Calculated properties

Zr4CS (C2/m, monoclinic) by r2SCAN → interband ε2 at 0.5 eV 44, interband ε2 at 0.75 eV 34, interband ε2 at 1 eV 27, interband ε2 at 1.25 eV 26, interband ε2 at 1.5 eV 24, interband ε2 at 2 eV 18
Y4GaTeS2 (P2/m, monoclinic) by r2SCAN → K0 74 GPa
Ca2NiTaO6 (P2_1/m, monoclinic) by r²SCAN+U → net spin moment 0.10 μB/atom
La7MgNi2 (P4/mbm, tetragonal) by r2SCAN → average Bader volume of La 31.8 Å³, average Bader volume of Mg 34.6 Å³, average Bader volume of Ni 25.4 Å³
MgW4O12 (P1) by r²SCAN+U → stiffness coefficient c11 185 GPa, stiffness coefficient c12 63.0 GPa, stiffness coefficient c13 14.3 GPa, stiffness coefficient c22 208 GPa, stiffness coefficient c23 57.2 GPa, stiffness coefficient c33 333 GPa
Ti2TaC2 (C2/c, monoclinic) by r2SCAN → ΔEf -0.81 eV per atom
Ti5CN4 (Immm, orthorhombic) by r2SCAN → ħω_p (intraband, unscreened) 6.69 eV, lowest bare plasma energy over all polarisations 6.39 eV, lowest plasmon frequency 12.51 eV, plasmonic quality factor −ε1/ε2 at 633 nm 1.4, solar absorptance at zero transmittance 34 %, visible light transmittance of a 10 nm film 69 %
Mg6IrPt2 (P-3m1, trigonal) by r2SCAN → stiffness coefficient c11 172 GPa, stiffness coefficient c12 72.6 GPa, stiffness coefficient c13 32.3 GPa, stiffness coefficient c33 165 GPa, stiffness coefficient c44 16.7 GPa, stiffness coefficient c14 -17.0 GPa
Y3Mg2Pt3In (Amm2, orthorhombic) by r2SCAN → stiffness coefficient c11 121 GPa, stiffness coefficient c12 83.8 GPa, stiffness coefficient c13 87.6 GPa, stiffness coefficient c22 131 GPa, stiffness coefficient c23 73.4 GPa, stiffness coefficient c33 134 GPa
La4AuSn8 (Pmm2, orthorhombic), 119Sn nuclear gamma resonance (NGR) spectrum by r2SCAN → average isomer shift relative to CaSnO3 or SnO2 2.15 mm/s
MoPt12In3 (P4/mmm, tetragonal) by r2SCAN → modulus of rigidity 77.7 GPa, elastic modulus 209 GPa, Poisson's ratio σ 0.35, density 18.1 g cm⁻³, incompressibility K 230 GPa, universal anisotropy 0.25
AcSCl (P21/c) by r²SCAN+rVV10 → stiffness coefficient c11 59.2 GPa, stiffness coefficient c12 17.9 GPa, stiffness coefficient c13 27.8 GPa, stiffness coefficient c22 51.5 GPa, stiffness coefficient c23 19.5 GPa, stiffness coefficient c33 79.5 GPa
C12H17AlK4O18 (P-1, triclinic) by r²SCAN+rVV10 → carbon 2p occupation number per atom 2.3, occupied C 2p band centre relative to the VBM -5.27 eV, oxygen 2p occupation number per atom 4.8, occupied O 2p band centre relative to the VBM -3.26 eV
CaScGa2 (Amm2, orthorhombic) by r2SCAN → shortest Ga–Ga distance 2.56 Å, Sc–Ga nearest-neighbor distance 2.96 Å, Ca–Ga nearest-neighbor distance 3.00 Å
C8H6AgN3 (P2_1/c, monoclinic) by r²SCAN+rVV10 → ΔEf 0.06 eV per atom
Sc6AsP3S2 (C2/m, monoclinic) by r2SCAN → As-site Vzz 0.69 ×10²¹ V/m², asymmetry parameter of the electric field gradient at As 0.24, As quadrupolar coupling magnitude 5.16 MHz, highest nuclear quadrupole resonance frequency of arsenic 2.61 MHz, S-site Vzz -0.32 ×10²¹ V/m², asymmetry parameter of the electric field gradient at S 0.78
Ca2MgGa7 (P-4m2, tetragonal) by r2SCAN → gallium 4s occupation number per atom 1.1, centre of gravity of the occupied Ga 4s states with respect to the Fermi energy -6.88 eV, gallium 4p occupation number per atom 2.5, centre of gravity of the occupied Ga 4p states with respect to the Fermi energy -3.39 eV
Cu2HgSiSe3S (Cm, monoclinic) by r2SCAN → first-order pressure coefficient of the electronic gap 35.2 meV/GPa, theoretical ∂Eg/∂(ln V) -2.43 eV, theoretical aV (lowest direct gap) -2.43 eV, incompressibility K 69.0 GPa
Pd2CuGa (I4/mmm, tetragonal) by r2SCAN → Pd-site Vzz 4.77 ×10²¹ V/m², asymmetry parameter of the electric field gradient at Pd 0.00, Pd quadrupolar coupling magnitude 76.1 MHz, highest nuclear quadrupole resonance frequency of palladium 22.8 MHz, Cu-site Vzz -1.95 ×10²¹ V/m², asymmetry parameter of the electric field gradient at Cu 0.00
CsNaZnBr4 (P2_1/m, monoclinic) by r²SCAN+rVV10 → b-axis hole mass mh,b 0.63 m₀, hole mass 7° off the bc-plane normal 12 m₀, hole effective mass mh* at 7° from [001] 38 m₀
orthorhombic Sb2O3 (Pccn, orthorhombic) by r2SCAN → VB1–VB2 splitting 0.11 eV
BaRh3Ga2 (P6/mmm) by r2SCAN → D(EF) 0.39 per eV per atom
BiTa7O19 (P-6c2) by r2SCAN → mean atoms-in-molecules (AIM) charge on Bi 2.10 e, mean atoms-in-molecules (AIM) charge on Ta 3.07 e, mean atoms-in-molecules (AIM) charge on O -1.24 e
BaCuGa (P2_13, cubic) by r2SCAN → Ba-site Vzz -4.88 ×10²¹ V/m², asymmetry parameter of the electric field gradient at Ba 0.00, Ba quadrupolar coupling magnitude 27.8 MHz, highest nuclear quadrupole resonance frequency of barium 13.9 MHz, Cu-site Vzz 6.34 ×10²¹ V/m², asymmetry parameter of the electric field gradient at Cu 0.00